Calculated properties

Task: estimate the G₀W₀@r2SCAN + r2SCAN relaxation energies result for a Nb substitutional on B (Nb_B) in Al7BN8 (Cm, no. 8) (atomically ordered alloy) (remark: less sure for a partly filled d or f shell; the host's gap may be too narrow; not converged with the cell's size; not checked against measurements).
Answer: transition level above valence band (+2/+1) 2.79 eV

Task: estimate the HISS result for a H interstitial defect paired with a Mn substitutional on Ga (H_i–Mn_Ga) in gallium mononitride (total magnetization (μB): 3 for q = +2, 4 for q = +1) (remark: the pair isn't bound at some charges; this method missed its lab check).
Answer: transition level above valence band (+2/+1) 0.24 eV and transition level below conduction band (+2/+1) 3.82 eV

Task: estimate the DD-RSH-CAM result for a Li substitutional on Al (Li_Al) in YAl3N4 (Cm, no. 8) (alloy with ordered site occupancy, 2a crystallographic site with 4 adjacent nitrogen atoms, 1.95 Å away on average).
Answer: transition level above valence band (0/-2) 2.04 eV and transition level below conduction band (0/-2) 2.22 eV

Q: What does r2SCAN meta-GGA give for a H interstitial defect paired with a W substitutional on Hf (H_i–W_Hf) in hafnium zirconate (Pc, no. 7) (N↑ − N↓ equivalent to 1 μB at q = 0 and 2 μB at q = -1, higher-lying local minimum at q = 0) (remark: this method missed its lab check)?
A: The transition level above valence band (0/-1) is 3.23 eV and the transition level below conduction band (0/-1) is 1.24 eV.

Task: estimate the DD-RSH-CAM result for a Li substitutional on Mo (Li_Mo) in 3R-moly disulfide (remark: a charge may not be stable).
Answer: transition level above valence band (-2/-3) 1.24 eV and transition level below conduction band (-2/-3) 0.08 eV

Q: What does HSE06 hybrid DFT give for K on Hf's site in 1T-HfS2 (P-3m1) (remark: a lower state may be missing)?
A: The transition level above valence band (-1/-3) is 0.96 eV and the transition level below conduction band (-1/-3) is 0.90 eV.

Task: estimate the HSE06 hybrid DFT result for an adatom of N on free-standing monolayer WSi2N4 (remark: such values missed their lab check).
Answer: transition level above valence band (+1/0) -0.16 eV, transition level below conduction band (+1/0) 2.80 eV, transition level relative to the vacuum level (+1/0) -5.64 eV, transition level above valence band (0/-1) 0.99 eV, transition level below conduction band (0/-1) 1.64 eV and transition level relative to the vacuum level (0/-1) -4.49 eV

Q: What does HISS give for a Co substitutional on Y (Co_Y) in cubic yttrium sesquioxide (yttrium site having 6 oxygen neighbours, mean distance 2.28 Å, excess of spin-up over spin-down worth 3 μB at charge -1 and 2 μB at charge -2, charge -1 relaxed to a metastable form) (remark: this method missed its lab check)?
A: The transition level above valence band (-1/-2) is 5.71 eV and the transition level below conduction band (-1/-2) is 0.71 eV.